Computed values

According to r2SCAN+rVV10 on r2SCAN geometries, a single interstitial Rh atom in a-SiO$_2$ (defect charge +2, E$_F$ at mid-gap, mean over cells (lowest-energy site in each)) (remark: not checked against measurements; a learned potential made the glass) has a dissolution energy relative to bulk Rh of 6.03 eV and a solution energy (atomic Rh reference) of 0.24 eV. According to r2SCAN-D4//ωB97X-D3(BJ), the SO + O channel of gas-phase SO$_2$ dissociation (remark: not checked against measurements) has a BDE at 0 K of 5.42 eV. According to r2SCAN+rVV10, the reaction Si-N + H2O → Si-OH + H-N of one molecule with one Si-N bond in hydrogenated amorphous silicon carbonitride (SiCN:H) with 21% H (modelled as Si46N32C26H28) (at one 1.79 Å bond picked as typical, with the attacked Si bonded to 4 N, and the leaving N to 3 Si at angles of 115° and 124° to the bond) (remark: the glass is a bond-switching model; this glass's gap and easiest reactions may be those of defects) has a ΔZPE‡ relative to the separated gas molecule and glass host of 0.01 eV and a ZPE correction to the reaction energy (from the gas-phase molecule and pristine glass) of 0.12 eV. At the harmonic transition-state theory on RPBE//rev-vdW-DF2 level, cleavage of hydrogen from surface-bound CH$_3$NH, with CH$_3$N and H both staying adsorbed, on Mo$_3$Si(110) terminated by silicon shows a log10(k$_f$/s⁻¹) at 200 °C of -0.4, a log10(k$_f$/s⁻¹) at 300 °C of 2.0, a log10(k$_f$/s⁻¹) at 400 °C of 3.7 and a 300 °C reverse rate constant per site at unit coverages, log10(k/s⁻¹) of 5.3. At the PBE0-D3(BJ) on r2SCAN+rVV10 geometries level, the reaction Al-N + H2O → Al-OH + H-N of one molecule with one Al-N bond in amorphous Al3O3N (at one 1.87 Å bond picked for a low transition state, with the attacked Al bonded to 2 O and 2 N, and the leaving N to 4 Al at angles of 82°, 110° and 156° to the bond) (remark: a learned potential made the glass) shows a calculated gamma-point energy gap of the simulation cell before exposure to the molecule of 5.35 eV, a calculated Γ-point electronic gap of the cell in the initial state (molecule in place, not yet reacted) of 5.61 eV, a calculated gamma-point energy gap of the simulation cell at the TS geometry of 5.48 eV and a calculated E$_g$(Γ) of the product cell of 5.44 eV. According to ωB97X-D3(BJ), the transition-state structure for vapor-phase formation of H$_2$ and SiCl(OSiH$_3$)$_3$ from HCl and SiH(OSiH$_3$)$_3$ (singlet path; second reactant: a molecular model of a hydride; surface modeled: silica) has a distance between the Si and Cl atoms of the bond being made of 2.64 Å and a Mayer bond order of the developing silicon–chlorine bond of 0.46. At the PBE0-D3(BJ)//ωB97X-D3(BJ) level, the gas-phase dissociative electron attachment e⁻ + TaMe2 → TaMe + CH3⁻ (remark: not checked against measurements) shows a 0 K thermochemical limit for the reaction of 3.21 eV. According to transition-state theory on r2SCAN+rVV10, the reaction Ge2H6(g) → GeH3* + GeH3* (dissociative adsorption; the two halves go to facing atoms of two dimer rows) at whichever two nearby dimer atoms give the lowest path (bare Si and bare Si) on clean Si(001)-2x1 with its in-plane lattice constant changed by −3.0% (2.22 nm² surface cell) (remark: this method missed its lab check on barriers; a state with two lone dangling bonds may have a lower, spin-polarized form) has a log10 of the surface reaction rate constant in s⁻¹, starting from the adsorbed state, at 800 °C of 9.3 and a log10 of the surface reaction rate constant in s⁻¹, starting from the adsorbed state, at 1000 °C of 9.8. According to RPBE//r2SCAN+rVV10, the reaction Sn(acac)* + F* + Hacac(g) → Sn(acac)2* + HF(g) at a top Sn atom (originally bonded to 5 O and 1 F) on fluorinated rutile SnO$_2$(110) slab with 9.3 surface F per nm² (1.29 nm² surface cell) (remark: not checked against measurements; a state may be metastable; sensitive to the slab's thickness) has an energy of reaction for ligand uptake of 2.26 eV. According to B2GP-PLYP-D3(BJ)//ωB97X-D3(BJ), the gas-phase dissociative ionization e⁻ + GeCl4 → GeCl3⁺ + Cl + 2 e⁻ (remark: not checked against measurements) has a 0 K thermochemical limit for the reaction of 12.22 eV. According to optB88-vdW on rev-vdW-DF2 geometries, an ordered monolayer of the phosphonic acid C10H6F17O3P (R-PO(OH)2 → RPO3H* + ½ H2, R = 1H,1H,2H,2H-perfluorodecyl) on bare TiN(100) (3.74 molecules per nm², 2 per cell) (remark: this kind of calculation missed its lab check; such changes were mostly too negative; noisy by about 0.05 eV) has a work function shift ΔΦ on coating of 1.70 eV. At the r²SCAN level, Al substituting for Cu at the metastable form of the coincidence interface of Al-terminated θ-CuAl2(001) with N-terminated WC-type TaN(0001) (substituting on the most compressed Cu site, one antisite atom per 1.08 nm², matched at 3:15 surface cells, rotated by 15°, TaN strained by 0.1% and -3.7%) (remark: not checked against measurements; an idealized interface, with no sites tried inside the TaN; the clean interface may be only metastable; a lower structure may exist) shows an energy change on moving the solute from a substitutional site in bulk CuAl$_2$ to the segregation site of -0.09 eV.